Simulation summary

Task: estimate the transition-state theory on r2SCAN+rVV10 result for the reaction Mo(MeCp)(CO)2(NO) → Mo(MeCp)(CO)(NO)* + CO (Mo(MeCp)(CO)2(NO) = dicarbonyl(methylcyclopentadienyl)(nitrosyl)molybdenum) on methylated amorphous SiO2 with 2.8 Si-CH3/nm² and 1.4 OH/nm² (model of SiOCH) (1.45 nm² slab cell, gas phase at 10 Pa) (remark: this method missed its lab check on sticking probabilities; from a constrained structure, not a true saddle; one patch of a glass that a learned potential made; the slab may have a lower form; with estimated vibrations).
Answer: log10 of the prefactor of the reaction from the adsorbed state in s⁻¹ (250 °C) 12.5 and log10 of the rate constant of the reaction from the adsorbed state in s⁻¹ (250 °C) -4.2

Task: estimate the transition-state theory on r2SCAN+rVV10 result for the reaction [C4H10N]* + HfCp(NMe2)3 → NMe2* + [C4H10N]Hf(C5H5)(NMe2)2 (HfCp(NMe2)3 = (cyclopentadienyl)tris(dimethylamido)hafnium) at a full inhibitor layer of butylamine (bound by BuNH2 → C4H10N* + ½ H2; 6.1 per nm²), less one molecule per cell, on clean (110) surface of tungsten (1.48 nm² slab cell, gas phase at 10 Pa) (remark: not checked against measurements; from a constrained structure, not a true saddle; with estimated vibrations).
Answer: log10 of the prefactor of the reaction from the adsorbed state in s⁻¹ (250 °C) 8.2 and log10 of the rate constant of the reaction from the adsorbed state in s⁻¹ (250 °C) -65.4